Calculated properties

With DFT (PBE), we obtain for orthorhombic ordered W0.5Mo0.5 (Cmmm, no. 65) a density of states within about 0.2 eV of the Fermi level of 0.545 states/eV per atom and a mean Fermi velocity of 7.572 10⁵ m/s.